Computed values

Y$_5$ScRu$_6$ (No. 71) was studied in r2SCAN, where its real part of the dielectric constant at a wavelength of 633 nm equals 0.62 and its ε″(633 nm) equals 11.

IrPd3Ge2 (Ibam) was studied in r2SCAN, where its real part of the dielectric constant at a wavelength of 633 nm equals 8.2 and its ε″(633 nm) equals 29.